| Compound | System | Theory | Remark | Result |
|---|---|---|---|---|
| amorphous Al₂O₃ film surface with an areal OH density of 7.2/nm² | bis(cyclopentadienyl)dihydridomolybdenum adsorbed, 1.11 nm² cell | transition-state theory on ωB97M-V//r2SCAN+rVV10 | not checked against measurements; one patch of a glass that a learned potential made; the slab has a lower form | Arrhenius activation energy of molecular desorption at 250 °C 1.11 eV; log10 of the rate constant for non-dissociative desorption in s⁻¹ at 150 °C 4.1; log10 of the rate constant for non-dissociative desorption in s⁻¹ at 250 °C 6.7; log10 of the rate constant for non-dissociative desorption in s⁻¹ at 350 °C 8.4; log10 of the rate constant for non-dissociative desorption in s⁻¹ at 450 °C 9.6 |
| bare Ru(0001) | (1,3-cyclohexadiene)(p-cymene)ruthenium adsorbed on a full inhibitor layer of bis(dimethylamino)dimethylsilane (bound by SiMe2(NMe2)2 → SiC6H17N2* + ½ H2; 1.9 per nm²), less one molecule per cell,, 1.57 nm² cell | transition-state theory on optB88-vdW//r2SCAN+rVV10 | not checked against measurements; it binds more strongly between the inhibitors; rates may be too high at low temperature; with estimated vibrations | Arrhenius activation energy of molecular desorption at 250 °C 1.48 eV; log10 of the rate constant for non-dissociative desorption in s⁻¹ at 150 °C 1.3; log10 of the rate constant for non-dissociative desorption in s⁻¹ at 250 °C 4.7; log10 of the rate constant for non-dissociative desorption in s⁻¹ at 350 °C 7.0 |